| Formula | Space group | Case | Theory | Result | experiment |
|---|---|---|---|---|---|
| RbSnInCl₆ | P312 | (112̄0) face, 7.0 Å film | PBEsol | E_vac − E_CBM 3.4 eV | - |
| La3FeC3 | Cmcm | - | HSE06 | density of states within about 0.4 eV of the Fermi energy 0.322 states/eV per atom; spin polarization near EF 9.09 %; largest single-site spin moment (m_max) 1.754 μ_B | - |
| Ta₂MoN₃ | P6̄2m | - | PBEsol | volume per atom 11 Å³ per atom | - |
| PtSe₂ | R3̄m | - | SOGGA11 | computed largest Eg near the Fermi energy 0.227 eV; computed gap between the highest occupied and lowest unoccupied levels 0.227 eV | PtSe2 (1T, P-3m1): band gap 0.62 eV (film, bilayer, scanning tunneling spectroscopy) |